First-principles data

Q: What does r²SCAN+rVV10 give for a single Pt adatom on bare InP(110) (including any reaction with the surface) (remark: this method missed its lab check; an atom lies within the surface; it reacts with the surface, and a lower structure may well be missing)?
A: The E_bind vs. free atom (> 0 if bound) is 5.65 eV.

Task: estimate the RPBE result for a single Mn adatom on uncoated TiC(100) (unreacted with the surface) (remark: the same calculation in r2SCAN+rVV10 missed its lab check).
Answer: E_bind vs. free atom (> 0 if bound) 1.53 eV